formula	case	functional	remark	E_des(product) [eV]
trimethylsilylated α-cristobalite SiO2(101) with 2.4 OSiMe3 and 2.4 OH per nm²	etch step (*O)Si(CH3)3 + H2O(g) → (*O)Si(CH3)2(OH) + CH4(g) (H2O replacing CH3), 1.63 nm² supercell	r2SCAN+rVV10	not checked against measurements; includes a rearrangement after desorption	-0.06